First-principles data

Within r²SCAN, ScZn2Ga [No. 8] is found to have a density of 6.02 g/cm³, an energy above competing phases of 84 meV/atom, a cohesive energy of 2.84 eV/atom and a states at Fermi level of 0.40 per eV per atom. Within r2SCAN0, Ca11La3Sm2O14 [No. 99] is found to have a density of 4.89 g/cm³ and an energy above competing phases of 49 meV/atom. Mn3Fe9O16 [No. 3] was studied in r2SCAN+U, where its density equals 5.02 g/cm³ and its energy above competing phases equals 15 meV/atom. Within r²SCAN, HgAs2S4 [C2] is found to have a density of 4.36 g/cm³, an energy above competing phases of 31 meV/atom and a cohesive energy of 2.71 eV/atom. Within r²SCAN, MgPt3Al5 [No. 44] is found to have a density of 7.84 g/cm³, an energy above competing phases of 48 meV/atom, a cohesive energy of 4.99 eV/atom and a states at Fermi level of 0.38 per eV per atom. Within r²SCAN, K2ZnH2O [No. 63] is found to have a density of 2.44 g/cm³, an energy above competing phases of 56 meV/atom and a cohesive energy of 2.56 eV/atom. FeOsO4 [Pnc2] was studied in r2SCAN+U, where its density equals 8.18 g/cm³ and its energy above competing phases equals 10 meV/atom. CrMnAsF [No. 59] was studied in r2SCAN+rVV10, where its density equals 5.65 g/cm³, its energy above competing phases equals 43 meV/atom, its cohesive energy equals 4.06 eV/atom and its states at Fermi level equals 0.16 per eV per atom. Ba3MoN3 [No. 176] was studied in r²SCAN, where its density equals 5.31 g/cm³, its cohesive energy equals 4.64 eV/atom and its states at Fermi level equals 0.133 per eV per atom. NiTiTe2 [P-3m1] was studied in r2SCAN+rVV10, where its density equals 7.44 g/cm³, its energy above competing phases equals 159 meV/atom, its cohesive energy equals 4.22 eV/atom and its states at Fermi level equals 0.31 per eV per atom. Within r²SCAN, MnFe4N5 [No. 87] is found to have a density of 6.35 g/cm³, an energy above competing phases of 192 meV/atom, a cohesive energy of 4.63 eV/atom and a states at Fermi level of 0.42 per eV per atom. Within r2SCAN+rVV10, LaBi3O6 [No. 2] is found to have a density of 8.03 g/cm³, an energy above competing phases of 85 meV/atom and a cohesive energy of 4.79 eV/atom.